Formula & Symmetry & Case & Theory & Remark & Result \\
\hline
SnGeTe2 & C2, monoclinic & neutral Te(Ge) center (site 1 of 3), 36-atom supercell, referenced to the pure elements & r²SCAN & doubtful & E_f 0.74 eV \\
RuCoGaGe & F-43m, cubic & - & SevenNet-0 (machine-learned potential) & - & formation enthalpy -0.24 eV atom⁻¹ \\
YTi2Ru3 & P4/mmm & - & MS-PBEl & - & density of states within about 0.2 eV of the Fermi energy 0.344 states/eV per atom \\
IrNiSe4 & C2/m, monoclinic & 2D sheet, 3 monolayers & PBEsol+DMFT & - & largest paramagnetic-state d-shell local moment at long times 0.044 μB; largest instantaneous d-shell moment m_inst 1.082 μB; quasiparticle mass renormalization 1.018 \\